## Rb$_{5}$Cd$_{2}$Tl$_{11}$ [Amm2], at the r2SCAN equilibrium geometry, lattice constants ordered a < c < b
LAK results
(ρ₀λ)_a, constant mean free path: 23.8 ×10⁻¹⁶ Ω m²
product of bulk resistivity and electron mean free path for current along b, with constant mean free path: 234 ×10⁻¹⁶ Ω m²
(ρ₀λ)_c, constant mean free path: 465 ×10⁻¹⁶ Ω m²
ρλ product (constant mean free path, from the direction-averaged conductivity): 62.0 ×10⁻¹⁶ Ω m²

## LiPtGa$_{2}$ [Fm-3m]
r²SCAN results
remark: not checked against measurements
ρ₀λ product (constant mean free path approximation): 11.0 ×10⁻¹⁶ Ω m²